{"formula": "ordered Hf0.5Ti1.5Rh3", "sg": "P21/m", "xc": "r2SCAN", "Hf 5d electron count per atom (filled states)": 2.8, "DOS-weighted average of E − E_F over occupied Hf 5d states [eV]": -2.97, "Ti 3d electron count per atom (filled states)": 2.7, "DOS-weighted average of E − E_F over occupied Ti 3d states [eV]": -2.84, "Rh 4d electron count per atom (filled states)": 8.3, "DOS-weighted average of E − E_F over occupied Rh 4d states [eV]": -3.09}
{"formula": "Rb2FeGeF6", "sg": "Immm", "xc": "HSE06", "theoretical lowest direct bandgap [eV]": 4.03}